1. TaV2SiC4 (space group P3m1, no. 156), 4.5 GPa: PET-OMat-S (machine-learned potential) lowest ω_opt(Γ) (< 0 if imaginary) 58.93 cm^-1
2. Pb2SbBr (space group R-3m, no. 166): r2SCAN lowest ω_opt(Γ) (< 0 if imaginary) 46.23 cm^-1
3. Cu2AlBSe4 (space group I-4, no. 82), uniaxial strain ∥ [001]: +3%: r2SCAN lowest ω_opt(Γ) (< 0 if imaginary) 72.29 cm^-1
4. BAl3N2As2 (space group Cm, no. 8): MACE-MPA-0 (machine-learned potential) lowest ω_opt(Γ) (< 0 if imaginary) 97.69 cm^-1
5. MoCo (space group Pmma, no. 51): MACE-MPA-0 (machine-learned potential) lowest ω_opt(Γ) (< 0 if imaginary) 62.27 cm^-1
6. YNb2Ni2 (space group I4/mmm, no. 139): PBEsol lowest ω_opt(Γ) (< 0 if imaginary) -115.9 cm^-1
7. CaYPd2 (space group P4/mmm, no. 123): PBEsol lowest ω_opt(Γ) (< 0 if imaginary) 89.96 cm^-1
8. TaNbCo3Cu (space group R3m, no. 160): PET-OMat-S (machine-learned potential) lowest ω_opt(Γ) (< 0 if imaginary) 21.99 cm^-1
9. MnP-type PtGe, under biaxial strain of +0.75% in the (100) plane: r2SCAN lowest ω_opt(Γ) (< 0 if imaginary) 35.89 cm^-1
10. Cu3AuN (space group Pm-3m, no. 221): HSE06 lowest ω_opt(Γ) (< 0 if imaginary) 115.5 cm^-1
11. MgYPdAg (space group F-43m, no. 216): LDA lowest ω_opt(Γ) (< 0 if imaginary) 75.64 cm^-1
12. CdBe7S5Se3 (space group P3m1): r2SCAN lowest ω_opt(Γ) (< 0 if imaginary) 38.57 cm^-1, relative permittivity ε_r (electronic contribution, averaged over directions) 5.317, n_∞ (orientational average) 2.306, birefringence (n_e − n_o) 0.050
13. TiPt6Pd (space group P4/mmm), -2% biaxial strain in the (001) plane: EAM (force field) lowest ω_opt(Γ) (< 0 if imaginary) 65.20 cm^-1
14. MgHgSn2P4 (space group I-4): PBEsol lowest ω_opt(Γ) (< 0 if imaginary) 50.12 cm^-1
15. ordered CrS1.5Se0.5 (space group P3m1, no. 156), 4 GPa: rVV10 lowest ω_opt(Γ) (< 0 if imaginary) 39.16 cm^-1
16. FeRuB2 (space group Imm2, no. 44): r2SCAN lowest ω_opt(Γ) (< 0 if imaginary) 228.8 cm^-1